formula	system	method	number of surviving O vacancies	number of surviving Si vacancies	number of displaced atoms remaining (interstitial, off-site or antisite)	number of replacement atoms (excluding antisites)	final displacement of the primary knock-on atom [angstrom]
SiO2	recoiling O atom, α-quartz structure, bonded to 2 Si, 180-atom cell at 0 K, kicked along [-0.37 -0.63 1 -0.83], 23° from pointing at a bonded neighbour, on a line that passes 0.6 Å from the Si atom 1.5 Å ahead, one trajectory after a recoil of 42.8 eV	r2SCAN molecular dynamics	1	0.00	2	0.00	3.8